DFT results

MgAl2GeN4 (Pmn21), (120) surface / r2SCAN meta-GGA / surface energy per unit area 2.14 J/m^2
Rh3Zn2Sb (P-3m1), (10-13) surface / r2SCAN meta-GGA / surface energy per unit area 1.29 J/m^2
Al8Cu4Ag3LiTe16 (I-4), (114) surface plane / r2SCAN meta-GGA / surface energy per unit area 0.41 J/m^2
NiPdAs (P-62m), (11-21) surface, no spin / r2SCAN meta-GGA / surface energy per unit area 0.85 J/m^2
TiZrAs (Pnma), (102) surface plane / r2SCAN+rVV10 / surface energy per unit area 2.19 J/m^2
TiCoPt (I4mm), (101) surface / r2SCAN meta-GGA / surface energy per unit area 2.22 J/m^2
orthorhombic dicalcium germanide, (102) surface plane / r2SCAN+rVV10 / surface energy per unit area 0.93 J/m^2
GdHCl2 (P2_1/m), (10-1) surface plane / r2SCAN+rVV10 / surface energy per unit area 0.26 J/m^2
GdSiBr (P-3m1), (0001) surface plane / r2SCAN+rVV10 / surface energy per unit area 0.12 J/m^2
Ho3AlN (Pm-3m), (100) surface / r2SCAN meta-GGA / surface energy per unit area 1.26 J/m^2
Mn2TbSi2 (I4/mmm), (001) surface plane / r2SCAN meta-GGA / surface energy per unit area 1.82 J/m^2
Cr2GeO6 (P42/mnm), (101) surface / r2SCAN meta-GGA / surface energy per unit area 1.29 J/m^2
Ge15TcTe8Se8 (P1), (001) surface / r2SCAN meta-GGA (remark: may be polar) / surface energy per unit area 0.26 J/m^2
AlAgV (P4/nmm), (001) surface plane / r2SCAN meta-GGA / surface energy per unit area 1.24 J/m^2
Ag4In4WO32Se7 (Cm), (31-1) surface plane / r2SCAN meta-GGA / surface energy per unit area 0.46 J/m^2
Pd8Er3Sb4 (Fm-3m), (111) surface plane / r2SCAN meta-GGA / surface energy per unit area 1.17 J/m^2
ordered NiGe0.125Si0.875 (P-1), (10-1) surface plane, without spin polarization / r2SCAN meta-GGA / surface energy per unit area 1.84 J/m^2
Si2BP (I-42d), (114) surface plane / r2SCAN meta-GGA (remark: may be polar) / surface energy per unit area 1.76 J/m^2
NiSnP (P21/c), (010) surface, no spin / r2SCAN meta-GGA / surface energy per unit area 1.05 J/m^2
InNi2Sc2 (P4/mbm), (001) surface plane, without spin polarization / r2SCAN meta-GGA / surface energy per unit area 1.57 J/m^2
Ir4Na3Ge4 (I-43m), (321) surface plane / DFT (PBEsol) / surface energy per unit area 1.23 J/m^2
TiNb2O7 (titanium niobium oxide) (Cm), (010) surface plane / r2SCAN meta-GGA / surface energy per unit area 0.88 J/m^2
Co5SiB2 (I4/mcm), (112) surface plane / r2SCAN meta-GGA / surface energy per unit area 2.36 J/m^2
Zn7Ni5Ho (Imm2), (101) surface plane, without spin polarization / r2SCAN meta-GGA / surface energy per unit area 1.57 J/m^2